DFT results

With MACE-MPA-0 (machine-learned potential), we obtain for Cs2I6Pd (I4/mmm, #139) (ε_biax = -0.5% in the (001) plane) an average volume per atom of 44.6 Å³ per atom. With DFT-PBE, we obtain for ordered Ga0.5Al0.5As0.25Sb0.75 (R3m, #160) ((0001) in-plane biaxial strain of -1.5%, no out-of-plane cell relaxation) a computed E_gap of 0.00 eV. With MACE-MPA-0 (machine-learned potential), we obtain for In2GaAlP4 (R3m) a formation energy of -0.35 eV per atom. With rigid-ion Morse (force field), we obtain for ordered Ge0.5Si0.5O2 (P21/c, #14) (ε_biax = -1.2% in the (010) plane) a strain energy E_s of 4.666 meV per atom and a half-trace of the in-plane stress tensor (compression negative) of -7.114 GPa. With DFT-PBE, we obtain for GaIn2O6Sc (R3, #146) (ε_biax = -3.6% in the (0001) plane) a lattice strain Δd/d_0 of the (0001) planes of 3.422 %. With DFT-PBE, we obtain for Pb3Ru4Si (R3, #146) an average volume per atom of 18.1 Å³ per atom. Calculations on InAl3 (P63/mmc) with PET-OMAD-S (machine-learned potential) yield an average volume per atom of 18.7 Å³ per atom. With PET-OMAD-S (machine-learned potential), we obtain for a sheet of HfSe2 an average in-plane Young's modulus of the sheet of 59.71 N/m. Calculations on ordered Ta0.25Nb0.75S2 (P2/m, #10) (ε_biax = +1.5% in the (001) plane) with DFT-PBEsol yield a computed E_gap of 0.00 eV. With PBE+D3(BJ), we obtain for Na2Ga2Se3Te (R3m) a formation energy of -0.14 eV per atom. With DFT-PBEsol, we obtain for BiO3V (R3m, #160) a magnetic moment of 0.39 μB/atom. With PBE+D3, we obtain for Cd3SSe5Sn3 (P3m1, #156) a directionally averaged hole effective mass (harmonic mean) of 0.836 mₑ.